| formula | space group | system | theory | remark | result |
|---|---|---|---|---|---|
| Hg2 Mg1 Se3 | Cmc21 | - | evGW@r2SCAN | - | theoretical band gap 1.11 eV |
| OsPdAs | F-43m | - | SOGGA | - | density of states within about 0.2 eV of the Fermi level 0.405 states/eV per atom; mean Fermi velocity 7.614 10⁵ m/s; shear modulus (Hill average) 87.01 GPa; Young's modulus (Hill average) 232.1 GPa; elastic constant C11 384.6 GPa; elastic constant C12 156.8 GPa |
| ordered Mg0.2Hg0.4Zn0.4Se | I-4m2 | - | GGA-PBEsol | - | hole mass (harmonic mean over directions) 0.114 m_e; shear modulus (Hill average) 18.33 GPa; Young's modulus (Hill average) 49.53 GPa; elastic constant C11 86.17 GPa; elastic constant C12 32.07 GPa |
| Al1 Mg1 Sc1 | Imma | - | MS2 | - | density of states within about 0.2 eV of the Fermi level 0.869 states/eV per atom |
| C1 N2 Nb3 Ti1 | Imm2 | - | HISS | - | volume 11.6 Å³ per atom |
| ordered YClI1.5Br0.5 | P1 | keeping the Sc2Cl2I3Br lattice | r2SCAN+D3(BJ) | - | lowest optical phonon at the zone centre (negative if imaginary) 45.23 cm⁻¹ |
| Ba2 O6 Sn1 Zr1 | Fm-3m | - | rigid-ion Morse (force field) | - | volume 14.4 Å³ per atom |
| Mg2Zn3STe4 | R3m | +1% biaxial strain in the (11-20) plane | GGA-PBEsol | doubtful | mean electronic relative permittivity 7.337; long-wavelength refractive index (mean over directions) 2.709 |
| Co1 Fe1 Mo1 Si1 | F-43m | - | BEEF-vdW | - | volume 12.2 Å³ per atom |
| Ca1 Cd1 Ge1 | P4/nmm | keeping the CaMgGe lattice | r2SCAN meta-GGA | - | lowest optical phonon at the zone centre (negative if imaginary) 81.89 cm⁻¹ |
| ordered Mg0.5Cd0.25Zn0.25Se | Pmm2 | - | GGA-PBEsol | - | formation energy -0.91 eV per atom |
| Ge3C | P63mc | - | GFN1-xTB (tight binding) | - | volume 18.6 Å³ per atom |
| Sc2AgAl | Cmcm | - | HSE06 hybrid DFT | - | density of states within about 0.2 eV of the Fermi level 0.508 states/eV per atom |
| ordered AlAs0.4Sb0.6 | R3m | - | WC | - | volume 26.9 Å³ per atom |
| Mo1 Pt1 Rh1 | I4mm | - | r2SCAN meta-GGA | - | volume 14.7 Å³ per atom |
| HgSc2Se4 | P-42m | on the lattice of HgGa2Se4 | r2SCAN meta-GGA | - | lowest optical phonon at the zone centre (negative if imaginary) 22.72 cm⁻¹ |